Computed values

crystal	symmetry	method	result	experiment
InBi2O2S2Cl	I4mm	DFT-HSE06	computed least direct gap 2.30 eV	-
CdSr2O2I2	P2_1/c	DFT-HSE06	computed least direct gap 4.15 eV	-
NiSr3O5	Pnma	r2SCAN+U	computed least direct gap 0.79 eV	-
VMg2O3	P-3m1	r2SCANh	computed least direct gap 3.34 eV; density 4.33 g/cm³; energy above competing phases -11 meV/atom	-
SnBa2GeO6	R-3m	DFT-r2SCAN	computed least direct gap 1.79 eV	-
Mn2Bi2O3S2	I4/mmm	DFT-HSE06	computed least direct gap 2.09 eV	-
orthorhombic perovskite TcSrO3	Pnma	DFT-HSE06	computed least direct gap 2.72 eV; density 6.32 g/cm³; energy above competing phases -56 meV/atom	-
Hf2CoSe6	P-3m1	r2SCAN+rVV10	computed least direct gap 1.04 eV	-
TiHfSr4O8	Pbam	DFT-r2SCAN	computed least direct gap 3.29 eV	-
ilmenite-type VCuO3	R-3	DFT-r2SCAN	computed least direct gap 0.75 eV	-
Co2Hf2NbN5	P21/m	DFT-r2SCAN	computed least direct gap 0.90 eV	-
Bi2TiO5	P4mm	DFT-HSE06	computed least direct gap 3.17 eV	-
Mn2Ca2As2PH	Cmcm	DFT-HSE06	computed least direct gap 2.23 eV	-
Cu3PdO4	Cmmm	r2SCAN+U+rVV10	computed least direct gap 1.18 eV	-
Sc2CaO4	Pnma	DFT-HSE06	computed least direct gap 5.25 eV; density 3.92 g/cm³; energy above competing phases -7 meV/atom	density 3.89 g/cm³
AlZnPO	P1	r2SCAN+rVV10	computed least direct gap 0.68 eV	-
WAg4O5	P42_12	DFT-r2SCAN	computed least direct gap 1.39 eV; computed band gap with spin-orbit coupling 1.29 eV	-
Sc2TiO5	Cm	DFT-HSE06	computed least direct gap 5.12 eV	-
Al2IrO6	P-31c	DFT-HSE06	computed least direct gap 1.28 eV	-
HfTi2N4	P2/c	DFT-r2SCAN	computed least direct gap 0.92 eV	-
PtNiGeO5	P-1	r2SCAN+U	computed least direct gap 0.68 eV	-
Ir2BaO5	P-1	r2SCANh	computed least direct gap 0.21 eV; density 8.94 g/cm³	-
Ga3SbAs2	Imm2	r2SCAN+rVV10	computed least direct gap 0.57 eV	-
Rb2CuPd2S4	Fmmm	DFT-HSE06	computed least direct gap 1.47 eV	-